Simulation summary

orthorhombic NaPt3O6(0 0 1) slab (Cmmm, orthorhombic)
functional: r2SCAN
surface energy γ: 1.6 J m⁻²

tetragonal Cd4ZnS5(1 3 2) slab (I-4, tetragonal)
functional: r²SCAN+rVV10
surface energy γ: 0.6 J m⁻²